First-principles data

Compound  Space group  Case  Functional  Remark  Result
anatase TiO$_2$  I4$_1$/amd  $\mathrm{Co_{i}}$ center  DFT-HSE06  further charges may be stable  transition level above valence band (+3/+2) 2.01 eV; transition level below conduction band (+3/+2) 1.66 eV; transition level above valence band (+2/+1) 3.57 eV; transition level below conduction band (+2/+1) 0.10 eV
BaMg3(CO3)4  R32  -  r²SCAN with HSE06 band edges  only lower bounds  p type limit above valence band 0.74 eV; n type limit below conduction band 3.04 eV